Simulation summary

trigonal Cd$_{2}$S$_{5}$SeZn$_{4}$ in P3m1 / PET-OMat-S (machine-learned potential) / E$_{form}$: -0.71 eV/atom
hexagonal La$_{3}$Mg$_{3}$Pt$_{2}$Zn in P$\bar{6}$2m / PET-OMat-S (machine-learned potential) / E$_{form}$: -0.69 eV/atom
monoclinic As$_{3}$GaIn$_{3}$P in Cm / LDA (remark: doubtful: it includes the strain energy of another functional's geometry) / E$_{form}$: -0.24 eV/atom
tetragonal Hg$_{2}$Pb$_{3}$S$_{5}$ in I4/mmm / MACE-MPA-0 (machine-learned potential) / E$_{form}$: -0.30 eV/atom
TiMn4In in F-43m / PET-OMat-S (machine-learned potential) / E$_{form}$: -0.09 eV/atom
orthorhombic HfMo$_{2}$N$_{2}$V in Amm2 / RPA@r2SCAN (remark: doubtful: it includes the strain energy of another functional's geometry) / E$_{form}$: -0.63 eV/atom
monoclinic NbO$_{8}$TaY$_{2}$ in P2 / PBEsol / E$_{form}$: -3.34 eV/atom
Ta5Pd2 in I4/mmm / PBEsol / E$_{form}$: -0.22 eV/atom
Al2PSb in Pmc21 / PBEsol / E$_{form}$: -0.30 eV/atom
orthorhombic lithium metatantalate in Pnma / r2SCAN (remark: doubtful: it includes the strain energy of another functional's geometry) / E$_{form}$: -2.87 eV/atom [experiment: LiTaO3 (hexagonal, R3c): formation enthalpy -1419.2 kJ/mol, or -2.9418 eV/atom (298 K)]
FeMn in R-3m / BEEF-vdW (remark: not the ground state; doubtful) / E$_{form}$: 0.16 eV/atom
monoclinic Na$_{2}$O$_{3}$Pd in C2/m / PBEsol / E$_{form}$: -1.17 eV/atom
monoclinic Cl$_{2}$HTl in P2$_{1}$/m / vdW-DF-cx (remark: doubtful: it relaxed to a cell whose proportions differ from the given one's by over 8%) / E$_{form}$: -0.90 eV/atom
V2Mn2C3 in C2/m / mBEEF (remark: doubtful: it includes the strain energy of another functional's geometry) / E$_{form}$: -0.28 eV/atom
Mo4TiSSe9 in P3m1 / rVV10 / E$_{form}$: -0.55 eV/atom
Cu2Te in Cmcm / rVV10 / E$_{form}$: 0.06 eV/atom [experiment: Cu2Te (hexagonal, P6/mmm): formation enthalpy -41.8 kJ/mol (298 K)]
tetragonal chromium heminitride in I4$_{1}$/amd / MS-B86bl / E$_{form}$: -0.04 eV/atom [experiment: Cr2N (hexagonal, P-31m): formation enthalpy -25.2 kcal/mol]
CaCoNiSi2 in P42/mmc / MACE-MPA-0 (machine-learned potential) / E$_{form}$: -0.62 eV/atom
MgZr2Mo in P4/mmm / TM / E$_{form}$: -0.01 eV/atom
orthorhombic BiCu$_{2}$LaO$_{2}$Te$_{2}$ in Cmm2 / rSCAN (remark: doubtful: it includes the strain energy of another functional's geometry) / E$_{form}$: -1.34 eV/atom
tetragonal PSeU in P4/nmm / BEEF-vdW / E$_{form}$: -1.06 eV/atom
orthorhombic Cd$_{4}$PbSe$_{5}$ in Imm2 / r2SCAN / E$_{form}$: -0.68 eV/atom
rhombohedral BaP$_{2}$Ta in R$\bar{3}$m / RPA@r2SCAN / E$_{form}$: -0.86 eV/atom
cubic Cl$_{6}$InW in F$\bar{4}$3m / revTPSS (remark: doubtful: it includes the strain energy of another functional's geometry) / E$_{form}$: -0.80 eV/atom